Simulation summary

silver zinc iodide (Ag2ZnI4) in P-42m, tetragonal; GFN1-xTB (tight binding); electron band mass 0.37 m_e
AsSeCl in P21/m, monoclinic; DFT-LDA; electron band mass 0.26 m_e
aluminum orthoarsenate (AlAsO4) in F-43m, cubic; LDA+U; electron band mass 0.52 m_e
CaCuTeF in P4/nmm, tetragonal; r2SCAN meta-GGA (remark: doubtful); electron band mass 1.74 m_e
MnPtO4 in P-1; r²SCAN+rVV10 (remark: doubtful); electron band mass 1.36 m_e
K2CdSnCl6 in R-3; TASK; electron band mass 0.46 m_e
RbLi2F3 in I4/mmm, tetragonal; MS1; electron band mass 0.58 m_e
La2YCu3O6 in C2/m, monoclinic; DFT-LDA (remark: doubtful); electron band mass 0.63 m_e
CaMg2NSb in P4/mmm, tetragonal; SCAN+rVV10; electron band mass 0.06 m_e
Ca2In4SO7 in R3m, rhombohedral; DFT (PBEsol); electron band mass 0.27 m_e
MgCd2ZnO4 in R3m; AM05+U (remark: doubtful: the gap is so narrow that the bands may be inverted); electron band mass 0.12 m_e
MgZn5SSe5 in Pm, monoclinic; r2SCAN meta-GGA; electron band mass 0.15 m_e
RbNaLi2Te2 in P4mm, tetragonal; DFT (PBEsol); electron band mass 0.24 m_e
GaAl2BN4 in I-4, tetragonal; DFT-LDA; electron band mass 0.45 m_e
Sr3Lu4O9 in R32, rhombohedral; DFT (PBEsol); electron band mass 0.41 m_e
NaBZrO4 in I-4, tetragonal; r2SCAN meta-GGA; electron band mass 0.71 m_e
CsKHfF6 in P312, trigonal; rev-vdW-DF2; electron band mass 0.61 m_e
Na4AgI5 in Immm; r2SCAN meta-GGA; electron band mass 0.35 m_e
Ag2H6As2IBr in Pm; r2SCAN meta-GGA; electron band mass 0.34 m_e
PbB2SO2F2 in Cm, monoclinic; r²SCAN+rVV10; electron band mass 0.51 m_e
Be2SrAs2 in P-3m1, trigonal; DFT (PBEsol) (remark: doubtful); electron band mass 0.38 m_e
ThOHF in R-3m, rhombohedral; r²SCAN+D4; electron band mass 6.12 m_e
Ca2Li2SeTeF2 in P4mm; DFT (PBEsol); electron band mass 0.37 m_e
Zn3Cd3Se2Te4 in P3m1, trigonal; TASK; electron band mass 0.17 m_e